Simulation summary

[LDA] orthorhombic ordered Al0.5In0.5As0.25Sb0.75 (Amm2): highest zone-centre vibration of the computed cell = 322.0 cm⁻¹, energy of mixing from Al4AsSb3 and In4AsSb3 in the Amm2 structure = 8.316 meV/atom